Simulation summary

- amorphous In-Zn oxide (In:Zn = 5:1), In atom (bonded to 6 O; 2.60 Å from the defect) at interstitial H (charge -1; as a hydroxyl; nearest metals Zn at 2.6 Å, In at 2.6 Å, In at 2.7 Å, In at 2.8 Å and In at 2.8 Å): HSE06 on r2SCAN geometries (remark: such values missed their lab check, which had only other elements; a learned potential made the glass; it may ionize in a larger cell; metals trap two of the electrons, and in HSE06 such forms are almost never as stable as charge +1; includes a lasting rearrangement of the glass) ¹¹⁵In nuclear quadrupole coupling constant (C_Q) 179 MHz
- gas-phase dissociative electron attachment e⁻ + AgCl(PMe3) → Ag(PMe3)⁻ (as loosely held pieces) + Cl: CCSD(T)//ωB97X-D3(BJ) (remark: not checked against measurements) Eth (thermochemical, 0 K) 3.48 eV
- tetragonal ordered Ga0.5Al0.5Sb (space group P-4m2, No. 115), substitutional vanadium on the aluminum site, ordered alloy: r2SCAN+rVV10 Bader charge of the V atom in charge state 0 1.03 e, Bader charge of the V atom in charge state -1 0.95 e
- anatase TiO2/GeO2 (001) superlattice, 2/1 layers, no applied stress, C2/c, ideal anatase a, b, c with a ≤ b, uniform domain at 0 K, clamped: PBEsol (remark: the same calculation in r2SCAN+rVV10 missed its lab check) average total (electronic + ionic) dielectric constant 23.1, out-of-plane static relative permittivity 15.9, static κ along the a axis 26.7, static κ along the b axis 26.7, static relative permittivity along the c axis 15.9